Calculations on a (100) slab of Al3LaNi2 in #63 with RPBE yield a RPBE-calculated carbon adsorption energy ΔE_C* of 1.27 eV.
With RPBE, we obtain for a (101) slab of Au3Pd2Sm in #44 a RPBE-calculated carbon adsorption energy ΔE_C* of 3.57 eV, a RPBE adsorption energy of CH3 of 0.82 eV and a RPBE adsorption energy of C relative to that of CH3 of 2.75 eV.
With RPBE, we obtain for a (010) slab of Nd2NiPd in #62 a RPBE-calculated carbon adsorption energy ΔE_C* of 2.18 eV.
Calculations on a (201) slab of InPt2Zr2 in #127 with RPBE yield a RPBE-calculated carbon adsorption energy ΔE_C* of 2.21 eV.
Calculations on a (001) slab of Ge2IrNd in #71 with RPBE yield a RPBE-calculated carbon adsorption energy ΔE_C* of 2.43 eV, a RPBE-calculated oxygen adsorption energy ΔE_O* of -1.25 eV and a RPBE adsorption energy of C relative to that of O of 3.67 eV.
With RPBE, we obtain for the (131) surface of AcPt2Si in Cmcm a RPBE-calculated carbon adsorption energy ΔE_C* of 3.24 eV, a RPBE adsorption energy of CH3 of 0.15 eV and a RPBE adsorption energy of C relative to that of CH3 of 3.09 eV.
Calculations on the (201) surface of Th2Ir2In in P4/mbm with RPBE yield a RPBE-calculated carbon adsorption energy ΔE_C* of 2.71 eV.
With RPBE, we obtain for a (111) slab of Ga2Ge5Rh3 in #139 a RPBE-calculated carbon adsorption energy ΔE_C* of 3.18 eV, a RPBE adsorption energy of CH3 of 0.60 eV and a RPBE adsorption energy of C relative to that of CH3 of 2.58 eV.
With RPBE, we obtain for a (001) slab of ErNiSb2 in #129 a RPBE-calculated carbon adsorption energy ΔE_C* of 3.47 eV and a RPBE adsorption energy of CH3 of 0.78 eV.
With RPBE, we obtain for the (112) surface of Pt5InP in P4/mmm a RPBE-calculated carbon adsorption energy ΔE_C* of 2.29 eV.
Calculations on a (01-11) slab of AlGaNi2Si in #156 with RPBE yield a RPBE-calculated carbon adsorption energy ΔE_C* of 3.08 eV, a RPBE-calculated oxygen adsorption energy ΔE_O* of -0.25 eV and a RPBE adsorption energy of C relative to that of O of 3.33 eV.
Calculations on a (10-10) slab of Al3GdPd2 in #191 with RPBE yield a RPBE-calculated carbon adsorption energy ΔE_C* of 2.07 eV.